| crystal | case | theory | remark | activation barrier from the adsorbed state [eV] | saddle-point energy relative to the separated reactants [eV] | energy barrier of the reverse surface reaction, from adsorbed products [eV] | effective energy barrier including the desorption step (largest climb from any state to any later state) [eV] |
|---|---|---|---|---|---|---|---|
| Si(100)-2×1 with both atoms of every dimer capped by a single H | reaction Si-H* + Cu(acac)2 → Si-Cu(acac)* + Hacac (ligand exchange on a hydrogen-ended surface), lateral cell area of 1.18 nm² | HSE06-D3(BJ)//r2SCAN+rVV10 with a ωB97M-V cluster correction | not checked against measurements; crowded by its periodic images | 1.61 | 0.80 | 1.10 | 1.61 |